DFT results

Q: What does DD-r2SCAN give for Te at the O position in cubic In2O3 (minimum-energy configuration at every charge state) (remark: not checked against measurements)?
A: The P_min (q = 0), lowest principal value of the elastic dipole tensor Pij (P > 0 for expansion) is 23.9 eV, the second-largest principal component of the elastic dipole tensor for charge state 0 (positive if the defect expands the lattice) is 27.4 eV and the largest eigenvalue of the defect force-dipole tensor at charge 0 (positive when the defect expands the lattice) is 38.5 eV.

Task: estimate the r2SCAN meta-GGA result for Ga at a substitutional site adjacent to a Ni interstitial in diamond cubic Si (minimum-energy configuration at every charge state).
Answer: lowest eigenvalue of the elastic dipole tensor in charge state -1, with the Fermi level at the VBM (positive for lattice expansion) 3.1 eV, intermediate principal value of the force dipole tensor (elastic dipole, positive for dilation of the crystal) in the -1 charge state, EF at the valence band top 3.1 eV and P1 in the -1 charge state for EF = Ev (elastic dipole principal values ordered P1 ≥ P2 ≥ P3, positive for dilatation of the crystal) 4.6 eV

Task: estimate the HSEsol result for Sc at the Si position adjacent to vanadium at the Si position in 4H-SiC (P6_3mc) (minimum-energy configuration at every charge state) (remark: not checked against measurements).
Answer: P_min (q = 0), lowest principal value of the elastic dipole tensor Pij (P > 0 for expansion) 9.6 eV, second-largest principal component of the elastic dipole tensor for charge state 0 (positive if the defect expands the lattice) 18.3 eV and largest eigenvalue of the defect force-dipole tensor at charge 0 (positive when the defect expands the lattice) 20.2 eV

Task: estimate the r2SCAN meta-GGA result for Rh at the Zn position in B4 ZnO (minimum-energy configuration at every charge state) (remark: not checked against measurements).
Answer: lowest eigenvalue of the elastic dipole tensor in charge state +1, with the Fermi level at the VBM (positive for lattice expansion) 3.4 eV, intermediate principal value of the force dipole tensor (elastic dipole, positive for dilation of the crystal) in the +1 charge state, EF at the valence band top 10.5 eV and P1 in the +1 charge state for EF = Ev (elastic dipole principal values ordered P1 ≥ P2 ≥ P3, positive for dilatation of the crystal) 10.5 eV